Computed values

Task: estimate the HSE06 on r2SCAN geometries result for a Ga atom (bonded to 6 O; 3.89 Å from the defect) at interstitial H (charge +1; as a hydroxyl; nearest metals Zn at 2.3 Å, In at 2.6 Å, Ga at 2.8 Å, Zn at 2.9 Å and Ga at 2.9 Å) in amorphous indium gallium zinc oxide with an atomic ratio of In:Ga:Zn = 1:3:2 (remark: such values missed their lab check; a learned potential made the glass; includes a lasting rearrangement of the glass).
Answer: quadrupole coupling C_Q of ⁷¹Ga 20.6 MHz

Q: What does HSE06 on r2SCAN geometries give for a Ga atom (bonded to 4 O; 2.25 Å from the defect) at interstitial H (charge -1; as a hydroxyl; nearest metals Ga at 2.3 Å, Ga at 2.5 Å, Ga at 2.7 Å, Ga at 2.8 Å and Ga at 3.0 Å) in Ga₂O₃ in the amorphous phase (remark: such values missed their lab check; a learned potential made the glass; metals trap two of the electrons; includes a lasting rearrangement of the glass)?
A: The quadrupole coupling C_Q of ⁷¹Ga is -25.4 MHz.

Q: What does HSE06 on r2SCAN geometries give for a Ga atom (with a share of the trapped electrons; neighbours O at 1.88, 1.92 and 2.06 Å; nearest metal Zn at 2.41 Å; 2.23 Å from the defect) at an O vacancy (charge 0; the missing O was bonded to 2 Ga and 2 Zn; nearest metals Zn at 2.1 Å, Ga at 2.2 Å, Ga at 2.2 Å, Zn at 2.3 Å and Ga at 3.5 Å) in amorphous gallium zinc oxide with an atomic Ga:Zn ratio of 2:1 (remark: such values missed their lab check; a learned potential made the glass)?
A: The quadrupole coupling C_Q of ⁷¹Ga is 31.5 MHz and the field-gradient asymmetry η is 0.83.

Q: What does LAK on r2SCAN geometries give for a Ga atom (bonded to 4 O at 1.79 to 1.89 Å) (the lower in coupling of 2 such) in amorphous gallium zinc oxide with an atomic Ga:Zn ratio of 5:1 (no defects, quench #6) (remark: such values missed their lab check; a learned potential made the glass)?
A: The quadrupole coupling C_Q of ⁷¹Ga is -21.5 MHz.

Q: What does r2SCAN with semicore states give for a Ga atom (bonded to 4 O at 1.80 to 1.88 Å) in amorphous indium gallium zinc oxide with an atomic ratio of In:Ga:Zn = 3:2:1 (no defects, quench #8) (remark: such values missed their lab check; a learned potential made the glass; the sign means little, as η is near 1)?
A: The quadrupole coupling C_Q of ⁷¹Ga is -17.2 MHz.

Task: estimate the r²SCAN result for a Ga atom (bonded to 5 O; 3.01 Å from the defect) at an O vacancy holding two H (charge 0; as two H on metals; the missing O was bonded to 3 Ga and 1 Zn; nearest metals Ga at 1.7 Å, Ga at 2.0 Å, Ga at 2.4 Å, Zn at 2.7 Å and Ga at 3.5 Å) in amorphous indium gallium zinc oxide with an atomic ratio of In:Ga:Zn = 1:4:1 (remark: such values missed their lab check; a learned potential made the glass).
Answer: quadrupole coupling C_Q of ⁷¹Ga 12.3 MHz and field-gradient asymmetry η 0.66

Task: estimate the LAK on r2SCAN geometries result for a Ga atom (bonded to 4 O; 2.07 Å from the defect) at an O vacancy holding one H (charge +1; as H on metal; the missing O was bonded to 3 Ga; nearest metals Ga at 1.9 Å, Ga at 2.1 Å, Ga at 2.4 Å, Ga at 3.4 Å and Ga at 3.6 Å) in amorphous In-Ga oxide (In:Ga = 1:5) (remark: such values missed their lab check; a learned potential made the glass; includes a lasting rearrangement of the glass).
Answer: quadrupole coupling C_Q of ⁷¹Ga 14.6 MHz

Task: estimate the HSE06 on r2SCAN geometries result for a Ga atom (bonded to 4 O; to 5 O without the defect; 2.33 Å from the defect) at an O vacancy (charge 0; the missing O was bonded to 1 In and 3 Ga; nearest metals Ga at 1.4 Å, In at 2.0 Å, Ga at 2.3 Å, Ga at 2.6 Å and Ga at 3.5 Å) in amorphous In-Ga-Zn oxide (In:Ga:Zn = 1:2:1) (remark: such values missed their lab check; a learned potential made the glass).
Answer: quadrupole coupling C_Q of ⁷¹Ga -8.0 MHz